Simulation summary

HSE06 run on yttrium dititanate(111) (C2/m, monoclinic), outermost layer O, subsurface O and Y, from the bulk band edges finished: CBM depth below vacuum = 1.64 eV
HSE06 run on dolomite calcium magnesium carbonate(10-14) (R-3, rhombohedral), outermost layer O, subsurface O and CaMgC2O2, from the bulk band edges finished: CBM depth below vacuum = 0.71 eV
HSE06 run on Mg3MoN3 (Cmcm), (001) surface, ending in Mg3MoN3 over Mg3MoN3, from the bulk band edges finished: CBM depth below vacuum = 3.29 eV
HSE06 run on C32H24N2O8Rh2(001) (C2/m, monoclinic), outermost layer H, subsurface C, 2 H, 2 C, 2 C, 2 H, C, H, C, C, 2 H and C2O2, from the bulk band edges finished: CBM depth below vacuum = 2.14 eV
HSE06 run on MgSiAsP (Cc), (010) surface, ending in P over Si, from the bulk band edges finished: CBM depth below vacuum = 3.86 eV
r²SCAN run on PtGeSe(021) (Pca2_1, orthorhombic), outermost layer Se, subsurface Pt, half a layer of Ge, Se, Pt, 2 Ge and Se, from the bulk band edges finished: CBM depth below vacuum = 4.76 eV
r²SCAN run on Mg2SiO4 (Fd-3m), (100) surface, ending in half a plane of Mg2O4 over Si, Mg2O4 and Si, from the bulk band edges finished: CBM depth below vacuum = 3.64 eV
HSE06 run on chalcopyrite zinc tin arsenide(001), outermost layer half a layer of As, subsurface ZnSn, from the bulk band edges finished: CBM depth below vacuum = 4.47 eV